Computed values

B3LYP-D4/C-PCM gives the transition state in the aqueous oxidation of the Ge-H bond of Ge(SiH3)3-H (a cluster model of SiGe) by peracetic acid with HF (3 further explicit waters, etchant at 1 mol/L, its parts already together, one-step oxidation; at this point: Ge-O forms, H-O forms, Ge-H breaks and O-O breaks) a length of the Ge–H bond to the leaving group of 1.636 Å, an imaginary frequency (absolute value) of 778 1/cm, an internuclear distance of the nascent Ge–O bond of 3.016 Å and an angle between the forming bond and the leaving-group bond of 9 deg.
RPBE//rev-vdW-DF2 predicts that Al(C2H5)2Cl(ads) → Al(C2H5)2(ads) + Cl(ads) on Al-terminated NiAl(100) (remark: this method puts whole depositions too far uphill) has a ΔrE for separately adsorbed species of -0.33 eV.
harmonic transition-state theory on r2SCAN+rVV10//rev-vdW-DF2 gives the reaction TiCpCl3* → TiCpCl2* + Cl* on Si-terminated C54-TiSi2(111) precovered with 8.8 Cl per nm² (1.36 nm² cell) (remark: the same calculation in rev-vdW-DF2 missed its lab check on clean surfaces' barriers; the surface itself rearranges; the layer rearranges into a lower form than its reference; the layer has a lower arrangement that the search missed; counts from the reactant's rearranged layer; the top may be too high, as its layer is in a higher form than the reactant's; the search may have missed a lower arrangement of the layer; may include a further rebuilding of the surface; no saddle, and the path may rise further; may be too fast, as any rise to the separated fragments isn't counted) a log10(k1/s⁻¹), forward step, T = 200 °C of -11.7, a log10(k1/s⁻¹), forward step, T = 300 °C of -7.7 and a log10(k1/s⁻¹), forward step, T = 400 °C of -4.9.
r²SCAN predicts that a P_{In}-O_{P} pair in cubic InP (F-43m) (charge +3, C3v symmetry, further mode above the host's phonon bands: the highest of 3, largest on a P with 4 In as neighbours) has a wave number within the harmonic approximation of 357 1/cm.
r2SCAN+rVV10 on rescaled r2SCAN geometries predicts that S migration by the interstitial mechanism in Ni2Al3 (P-3m1) (at rest S takes a site of Ni and pushes that atom out) (remark: not checked against measurements; the lowest interstitial has a host atom off its site, which may take a high barrier to reach; in the undisturbed crystal it would dissolve less, bind to vacancies more strongly and perhaps move faster; reaching this path from the most stable site may cost more) has a diffusion barrier in the (001) plane without zero-point correction of 0.78 eV and a diffusion barrier in the (001) plane with r2SCAN zero-point correction of 0.76 eV.
LAK on r2SCAN geometries predicts that an O atom (bonded to 3 In and 1 Ga; 3.63 Å from the defect) at interstitial H (charge -1; as a hydroxyl; nearest metals Ga at 2.4 Å, In at 2.7 Å, In at 2.8 Å, Ga at 2.8 Å and In at 3.0 Å) in non-crystalline In-Ga oxide of metal composition In:Ga = 2:1 (remark: such values missed their lab check; a learned potential made the glass; it may ionize in a larger cell; metals trap two of the electrons, and in HSE06 such forms are almost never as stable as charge +1) has a C_Q(¹⁷O) of 3.12 MHz.
optB86b-vdW on r2SCAN geometries predicts that Be_{C} in TaC (Fm-3m) (rich limits set by the pure elements or spontaneous vacancies, ignoring other compounds) (remark: not checked against measurements) has a heat of solution of bulk beryllium at the Ta-rich limit of 1.26 eV and a heat of solution of bulk beryllium at the C-rich limit of 1.85 eV.
PBE0-D3(BJ)//ωB97X-D3(BJ) gives the protonolysis reaction Ti(NH2)Br3(g) + NH3(g) → Ti(NH2)2Br2(g) + HBr(g) (remark: the same calculation in ωB97M-V missed its lab check on transition metals' reaction enthalpies) a reaction enthalpy ΔHr (298 K) of 68.8 kJ mol⁻¹.
r2SCAN on r2SCAN+rVV10 geometries predicts that reacted HfCl4 (split into Cl3Hf (on In and O) and Cl (on In)) on In2O3(111) (bixbyite, hydroxylated, bridging OH: 3.4 nm⁻²) (coverage 0.56 per nm²) (remark: other products may be lower) has an adsorption-induced vacuum level shift ΔE_vac (relative to the surface without adsorbate) of 1.33 eV.
r²SCAN gives (O2)_i in a-GaZnO (Ga:Zn = 5:1) (charge -1, as a superoxide ion, with O bonded to Ga at 2.05 Å, and O bonded to Ga at 2.07 Å, Zn at 2.38 Å) (remark: a learned potential made the glass) an interatomic distance in the O–O bond of 1.331 Å, a maximum harmonic wavenumber ν̃_max of the defect atoms, host held fixed of 1161 1/cm and a ⟨q_Bader⟩ of those O atoms of -0.39 e.
ωB97X-D3(BJ) predicts that gaseous Y(OAc)3⁻ (doublet, anion of: tris(acetato)yttrium) (remark: the ion is at best metastable) has a ZPVE of 4.174 eV.
PBEsol on r2SCAN+rVV10 geometries gives an unsupported (001) nanosheet comprising 6 cationic layers of orthorhombic Pca21-HfO2 (polar axis c, 1×2 cell, with 2 × (OH⁻ added on the positive face and H⁺ added on the negative face), doped with 1 Mg for Hf and 1 O vacancy per 52 Å² cell, dopants in the middle layers) (remark: not checked against measurements; the doped film is only metastable; includes a lasting rearrangement of the host; includes a rearrangement of a face) a Mg solution energy with rocksalt MgO as source and monoclinic HfO2 as sink of 0.330 eV per Mg.
r2SCAN ΔSCF on r2SCAN+rVV10 geometries predicts that an F atom (bonded to Si of the surface; F-surface Si 1.61 Å) of reacted CF4 (split into CF2 (on N) and 2 × F (on Si)) on bare (0001) β-Si3N4 (coverage 0.67 per nm²) (remark: its lab check passed, but had no case like this; the surface is metastable, as it has a lower form; other products may be lower) has a F 1s binding energy (referenced to the vacuum level of the adsorbate-free surface, calibrated to one measured line) of 691.64 eV.
harmonic transition-state theory on optB88-vdW//rev-vdW-DF2 predicts that the reaction AlH(CH3)2* → Al(CH3)2* + H* on Al-terminated RuAl(100) precovered with 11.2 CO per nm² (1.07 nm² cell) (remark: the same calculation in rev-vdW-DF2 missed its lab check on clean surfaces' barriers; the surface itself rearranges; the layer rearranges into a higher form than its reference, and a lower one may exist) has a log₁₀ of the reaction probability per gas-surface collision at 300 °C, without blocking by the layer of -20.0.
RPBE//rev-vdW-DF2 gives CH3C(O)CHC(CH2)O adsorbed on Si-terminated IrSi(011) (axes b < a < c) precovered with 2.5 OH per nm² (1.57 nm² cell) (remark: the same calculation in rev-vdW-DF2 missed its lab check on clean surfaces) a formation energy taking CH4(g), H2O(g) and H2(g) as reference states of 5.99 eV and an adsorption energy relative to that on the clean surface (positive = destabilized) of 0.02 eV.
harmonic transition-state theory on r2SCAN+rVV10//rev-vdW-DF2 predicts that O2* → 2 O* over dmpd-covered Ru(10-15) at a dmpd density of 1.2 nm⁻² (1.69 nm² cell, dmpd: 2,4-dimethylpentadienyl) (remark: the same calculation in rev-vdW-DF2 missed its lab check on clean surfaces' barriers; an adsorbed state may be short-lived; it may split as it lands) has a log10(k1/s⁻¹), forward step, T = 200 °C of 12.7, a log10(k1/s⁻¹), forward step, T = 300 °C of 12.7 and a log10(k1/s⁻¹), forward step, T = 400 °C of 12.8.
r2SCAN-D4/SMD//B3LYP-D4 with no outer waters predicts that the aqueous conversion of [TiF3(OH)(H2O)2]⁻ (octahedral, doublet) to [TiF3(OH)(H2O)]⁻ (trigonal bipyramidal, doublet) (balanced by liquid water) (remark: not checked against measurements) has a standard Gibbs energy difference (products − reactants) at 25 °C of 6.4 kJ mol⁻¹.
PBEsol on r2SCAN+rVV10 geometries predicts that an isolated slab with 8 metal-atom layers built from bulk non-polar Pbcn Hf0.5Zr0.5O2 in the (101) orientation (indexed on a 4.9 × 5.7 × 5.2 Å cell, Hf and Zr in alternate planes, with 2 H2O taken up on each face per 41 Å² cell) (remark: the same calculation in r2SCAN+rVV10 missed its lab check; the bare film is only metastable; it may have no barrier to the lower form; only metastable) has a binding energy per adsorbed H2O relative to the pristine film (negative for favorable binding) of -1.515 eV.
HSE06 on r2SCAN+rVV10 geometries gives Sc-substituted m-phase Hf0.5Zr0.5O2 (P21/c) with a Sc cation fraction of 12.5% and a compensating O-vacancy fraction of 3.12% (clamped to the polar phase's (001) plane at 0% biaxial strain, in its own lowest orientation, one quasi-random Hf14Zr14Sc4O62 cell) (remark: not checked against measurements) a total energy relative to the ferroelectric orthorhombic (Pca2_1) film of -47.8 meV per formula unit.
r2SCAN+rVV10 predicts that 6-layer WSe2 in the AbA/BcB/AbA/BcB/CaC/AbA stacking order (sites lettered from the bottom, anions in capitals) has an a (constrained to the monolayer lattice constant aML) of 3.303 Å, an electrostatic potential step Δφ across the slab (vacuum above minus below) of -145.3 mV and an out-of-plane dipole moment per unit area P_2D (positive upward) of -1.287 pC/m.
r2SCAN on HSE06 geometries predicts that a Ta_{Zr}-Si_{Zr} pair in m-ZrO2 (charge 0, spin 1/2, about C1 symmetry, nucleus: O with 1 Si at 1.67 Å and 2 Zr at 2.12 to 2.20 Å, 1.67 Å from the atom with the most spin) (remark: this charge is never the stable one) has a CQ(¹⁷O) of -2.71 MHz and an integrated spin magnetization in the atom's Voronoi volume of 0.052 electrons.
LAK on r2SCAN geometries predicts that a Ga atom (bonded to 4 O; 3.17 Å from the defect) at interstitial H (charge -1; as H on metal; nearest metals Ga at 1.6 Å, Ga at 2.5 Å, Ga at 2.9 Å, Ga at 3.0 Å and Ga at 3.2 Å) in non-crystalline Ga-Zn oxide of metal composition Ga:Zn = 2:1 (remark: such values missed their lab check; a learned potential made the glass; usually not the lowest form at this charge) has a gallium-71 quadrupolar coupling C_Q of 18.2 MHz.
r2SCAN+rVV10 predicts that the reaction P-O + H2S → P-SH + H-O of one molecule with one P-O bond in BPSG with an atomic ratio B:P:Si = 3:2:14 (modeled as Si28B6P4O75) (at one 1.58 Å bond picked for a low transition state, with the attacked P bonded to 4 O, and the leaving O to 1 P and 1 Si at an angle of 131° to the bond, in the product) (remark: the glass is a bond-switching model) has a P–O distance (attacked atom to leaving atom) of 3.37 Å, a P–S distance (attacked atom to the molecule's S) of 2.04 Å, a distance of the transferred hydrogen atom from the molecule's sulfur atom of 4.35 Å and a distance between the leaving O and the transferred H of 1.00 Å.
DD-PBE0 on r2SCAN+rVV10 geometries predicts that a superlattice of alternating (111) layers of rock-salt MgO and ZnO (2 and 2 cation planes in turn, stress-free, space group R-3m) (remark: not checked against measurements) has a calculated energy band gap of 4.86 eV.
HSE06 gives P on Si's site near the interface of HfO2/SiO2 on Si(001) (3.1 Å into the Si from interface 1, the upper (001) face of Si against SiO2) (remark: one site in one model; shallow levels aren't counted) a stable charge state throughout the Si band gap of 1 e.
PBEsol on HSE06 geometries predicts that Ca on Si's site in 4H-SiC (P63mc) (4H polytype, charge +1, spin 3/2, on the quasi-cubic site of Si, about Cs symmetry, nucleus: C with 4 Si at 1.87 to 1.90 Å, 2.79 Å from the atom with the most spin, mean of 3 alike) (remark: a state with opposed spins is lower; the ground state is unsure) has a ¹³C Fermi contact term a of 4.01 MHz, an axial component b of the carbon-13 hyperfine tensor (A∥ = a + 2b) of 2.01 MHz and an integrated spin magnetization in the atom's Voronoi volume of 0.058 electrons.
DD-PBE0 on HSE06 geometries predicts that a Cr_{i}-Sn_{Si} pair in diamond cubic Si (Fd-3m) (charge +1, spin 5/2, about C2v symmetry, nucleus: Si with 4 Si at 2.32 to 2.36 Å, 4.83 Å from the atom with the most spin, mean of 2 alike) (remark: the isotropic part lacks core polarization) has a ²⁹Si isotropic hyperfine coupling constant of -4.18 MHz and an anisotropic part b of the silicon-29 hyperfine interaction (where A∥ = a + 2b) of -0.38 MHz.
RPBE predicts that Hf at the coincidence interface of Rh(111) with Ti-terminated TiN(111) (one solute atom per 1.00 nm², matched at 16:13 surface cells, rotated by 13.9°, TiN strained by -0.4% and -0.4%) (remark: not checked against measurements; an idealized interface, with no sites tried inside the TiN) has a min E_seg vs. substitutional solute in bulk Rh (E_seg < 0: segregation favored) of 0.02 eV.
r2SCAN with semicore states gives a Zn atom (bonded to 4 O at 1.90 to 2.09 Å) in a-In–Ga–Zn–O with cation ratio In:Ga:Zn = 1:1:4 (defect-free, quenched sample 5) (remark: such values missed their lab check; a learned potential made the glass) a ⁶⁷Zn quadrupole coupling C_Q (eQV_zz/h) of 43.2 MHz.
harmonic transition-state theory on RPBE//rev-vdW-DF2 gives the dissociation of adsorbed O3 into adsorbed O2 and O on O-precovered Ir(111) (5.8 O atoms per nm²) (1.03 nm² cell) (remark: any barrier to entering the layer is left out; no saddle was found on the path) a log₁₀ of the reaction probability per gas-surface collision at 300 °C, without blocking by the layer of 0.0.
r2SCAN on HSE06 geometries gives Ni_{i} in corundum (Al2O3) (charge +1, spin 1/2, about Ci symmetry, nucleus: Al with 6 O at 1.84 to 1.97 Å, 3.67 Å from the atom with the most spin, mean of 2 alike) (remark: the isotropic part lacks core polarization) an a_iso(²⁷Al) of 3.68 MHz and a ²⁷Al anisotropic hyperfine constant b (A∥ = a + 2b) of 0.63 MHz.
r2SCAN+rVV10 gives the band of the rock of CH2 bonded to C and O (mixed with the bend of OH bonded to C and Hf; skeletal bend at OH bonded to C and Hf; the 3rd highest in wavenumber of 3 such; one mode per cell) at the reacting site after the step O-HfCl3* + glycol → O-HfCl2(OCH2CH2OH)* + HCl (earlier: HfCl4 binds at O-H and loses Cl as HCl) on α-cristobalite SiO2(101) with 4.9 single silanols per nm² (1.6 nm² cell) (remark: such values missed their lab check in r2SCAN+rVV10; the product may have lower forms) a wave number (harmonic) of 586 1/cm and a harmonic wavenumber after deuteration (H → D) of 492 1/cm.